Simulation summary

## InSn [Pm-3m]
rev-vdW-DF2 results
remark: doubtful
total-energy difference E − E_Cmme: 9.77 meV per atom

## MoTi [R$\bar{3}$m]
PBEsol results
remark: doubtful: it includes the strain energy of another functional's geometry
total-energy difference E − E_Cmme: 204.1 meV per atom